formula & theory & remark & result \\
\hline
pseudomorphic Cu on bare c-TaN(100) & RPBE & the same calculation in r2SCAN+rVV10 missed its lab check on wetting; depends on the slab's thickness, as the crystal is unstable; includes a change of the substrate itself; a form with a torn or sheared substrate is lower; a soft, vacancy-free slab, unlike the real crystal; the slab's layers can slide, which moves energies by 0.2 eV & layer-resolved formation energy per atom, ML 2, relative to unstrained bulk metal -0.15 eV \\
coherent epitaxial Nb film on Pd(110) & RPBE & the same calculation in r2SCAN+rVV10 missed its lab check on wetting; the slab's magnetism may be an artefact & layer-resolved formation energy per atom, ML 2, relative to unstrained bulk metal 0.12 eV; layer-resolved formation energy per atom, ML 3, relative to unstrained bulk metal 0.09 eV \\
pseudomorphic Os on bare c-TaN(100) & RPBE & the same calculation in r2SCAN+rVV10 missed its lab check on wetting; depends on the slab's thickness, as the crystal is unstable; includes a change of the substrate itself; a form with a torn or sheared substrate is lower; a soft, vacancy-free slab, unlike the real crystal; the slab's layers can slide, which moves energies by 0.2 eV & layer-resolved formation energy per atom, ML 2, relative to unstrained bulk metal 0.47 eV \\
pseudomorphic V film on the bare Ti-terminated TiN(111) surface & rev-vdW-DF2 & the same calculation in r2SCAN+rVV10 missed its lab check on wetting; the slab's magnetism may be an artefact; a layer relaxed to another structure in this method & layer-resolved formation energy per atom, ML 2, relative to unstrained bulk metal -0.13 eV; layer-resolved formation energy per atom, ML 3, relative to unstrained bulk metal 0.41 eV \\
coherent epitaxial Ru film on Ag(110) & r2SCAN+rVV10 & this method missed its lab check on wetting; the program warned about an electronic state & layer-resolved formation energy per atom, ML 2, relative to unstrained bulk metal 0.25 eV \\
coherent epitaxial V film on Pt(100) & RPBE & the same calculation in r2SCAN+rVV10 missed its lab check on wetting; a layer relaxed to another structure in this method & layer-resolved formation energy per atom, ML 2, relative to unstrained bulk metal -0.11 eV; layer-resolved formation energy per atom, ML 3, relative to unstrained bulk metal 0.04 eV \\
pseudomorphic Fe on Pt(100) & r2SCAN+rVV10 & this method missed its lab check on wetting; the program warned about an electronic state & layer-resolved formation energy per atom, ML 2, relative to unstrained bulk metal 0.00 eV; layer-resolved formation energy per atom, ML 3, relative to unstrained bulk metal -0.08 eV \\
pseudomorphic Cu on Al(110) & rev-vdW-DF2 & the same calculation in r2SCAN+rVV10 missed its lab check on wetting; two layers have merged into one denser, buckled layer; includes a change of the substrate itself & layer-resolved formation energy per atom, ML 2, relative to unstrained bulk metal 0.38 eV \\
pseudomorphic Zn on Ag(110) & PBEsol & the same calculation in r2SCAN+rVV10 missed its lab check on wetting; two layers have merged into one denser, buckled layer & layer-resolved formation energy per atom, ML 2, relative to unstrained bulk metal 0.11 eV; layer-resolved formation energy per atom, ML 3, relative to unstrained bulk metal -0.22 eV \\
coherent epitaxial Fe film on Rh(111) & rev-vdW-DF2 & the same calculation in r2SCAN+rVV10 missed its lab check on wetting; a layer relaxed to another structure in this method & layer-resolved formation energy per atom, ML 2, relative to unstrained bulk metal 0.09 eV; layer-resolved formation energy per atom, ML 3, relative to unstrained bulk metal 0.20 eV \\
coherent epitaxial V film on Rh(100) & rev-vdW-DF2 & the same calculation in r2SCAN+rVV10 missed its lab check on wetting; a layer relaxed to another structure in this method & layer-resolved formation energy per atom, ML 2, relative to unstrained bulk metal -0.15 eV; layer-resolved formation energy per atom, ML 3, relative to unstrained bulk metal 0.25 eV \\